## tetragonal CaHfN2 [I4_1/amd]
PET-MAD-S 1.6 (machine-learned potential) results
polycrystalline shear modulus in the Voigt-Reuss-Hill approximation: 65.83 GPa
Hill-averaged Young's modulus: 174.9 GPa
single-crystal elastic constant C11: 362.9 GPa
single-crystal elastic constant C12: 88.84 GPa
single-crystal elastic constant C13: 74.50 GPa
single-crystal elastic constant C33: 331.1 GPa

## tetragonal Ni2RuW [I4/mmm]
GGA-PBEsol results
volume: 12.4 A^3/atom

## cubic Hg3S4Sn [P-43m]
GGA-PBEsol results
compression modulus: 53 GPa

## Sr2Ge3S8 [C2/m]
HSE results
mass per unit volume: 3.597 g/cm³
mean NN distance: 2.449 Å
lattice parameter a: 14.22 Å
unit cell dimension b: 7.244 Å
cell parameter along the c axis: 6.148 Å
angle β between the conventional lattice vectors a and c: 108.8 deg

## hexagonal MgSe2Sn [P-6m2]
GGA-PBEsol results
compression modulus: 45 GPa

## Cu2GaAlS4 [C2]
GGA-PBEsol results
remark: doubtful: it relaxed to a cell whose proportions differ from the given one's by over 8%
volume: 18.1 A^3/atom

## tetragonal Ga2GeNi12Ta [I4/mmm], -4.5% (001) biaxial strain
LDA results
electronic density of states near the Fermi level (within about 0.4 eV): 0.748 states/eV per atom

## monoclinic Pb2S4SnZn [Pm]
GGA-PBEsol results
ΔEf: -0.46 eV atom⁻¹